Simulation summary

Calculations on P-for-Ni substitution at the Σ5 (310)[001] STGB of fluorite NiSi2 (lowest-energy site, one solute atom per 0.92 nm²) with r2SCAN meta-GGA yield a closest P-Ni separation at the solute atom of 2.26 Å, a closest P-Si separation at the solute atom of 2.30 Å, a Bader charge of solute P of -0.75 e and a Voronoi cell volume of the P solute of 14.8 Å^3.